alpha-Al2O3, nickel incorporated on the aluminum sublattice (Ni_Al), minimum-energy configuration at every charge state by HSE06 (remark: the supercell may bias an open shell's anisotropy; not checked against measurements) => change in formation energy at a hydrostatic volume change of -1.5% (charge 0) 31 meV, change in formation energy at a hydrostatic volume change of +1.5% (charge 0) -30 meV, change in formation energy at -2% biaxial strain in the (001) plane (charge 0) 57 meV, change in formation energy at +2% biaxial strain in the (001) plane (charge 0) -75 meV, change in formation energy at -1% strain under uniaxial stress along [100] in the most favourable orientation (charge 0) -15 meV, change in formation energy at +1% strain under uniaxial stress along [100] in the most favourable orientation (charge 0) -42 meV
HfO2 in Pca21, #29, carbon incorporated on the oxygen sublattice (C_O), minimum-energy configuration at every charge state by HSE06 (remark: the supercell may bias an open shell's anisotropy; not checked against measurements) => change in formation energy at a hydrostatic volume change of -1.5% (charge +1, Fermi level at the valence band top) 82 meV, change in formation energy at a hydrostatic volume change of +1.5% (charge +1, Fermi level at the valence band top) -94 meV, change in formation energy at -2% biaxial strain in the (001) plane (charge +1, Fermi level at the valence band top) 601 meV, change in formation energy at +2% biaxial strain in the (001) plane (charge +1, Fermi level at the valence band top) -568 meV, change in formation energy at -1% strain under uniaxial stress along [100] (charge +1, Fermi level at the valence band top) 136 meV, change in formation energy at +1% strain under uniaxial stress along [100] (charge +1, Fermi level at the valence band top) -138 meV
β-Ga2O3 in C2/m, #12, indium incorporated on the gallium sublattice (In_Ga), minimum-energy configuration at every charge state by HSE06 (remark: not checked against measurements) => change in formation energy at a hydrostatic volume change of -1.5% (charge 0) 146 meV, change in formation energy at a hydrostatic volume change of +1.5% (charge 0) -143 meV, change in formation energy at -2% biaxial strain in the (001) plane (charge 0) 293 meV, change in formation energy at +2% biaxial strain in the (001) plane (charge 0) -294 meV, change in formation energy at -1% strain under uniaxial stress along [100] (charge 0) 32 meV, change in formation energy at +1% strain under uniaxial stress along [100] (charge 0) -32 meV
monoclinic ZrO2 in P21/c, #14, carbon incorporated on the oxygen sublattice next to carbon incorporated on the oxygen sublattice (C_O–C_O), minimum-energy configuration at every charge state by HSE06 (remark: the supercell may bias an open shell's anisotropy; not checked against measurements) => change in formation energy at a hydrostatic volume change of -1.5% (charge +1, Fermi level at the valence band top) 36 meV, change in formation energy at -2% biaxial strain in the (001) plane (charge +1, Fermi level at the valence band top) 86 meV, change in formation energy at +2% biaxial strain in the (001) plane (charge +1, Fermi level at the valence band top) -142 meV, change in formation energy at -1% strain under uniaxial stress along [100] (charge +1, Fermi level at the valence band top) 32 meV, change in formation energy at +1% strain under uniaxial stress along [100] (charge +1, Fermi level at the valence band top) -39 meV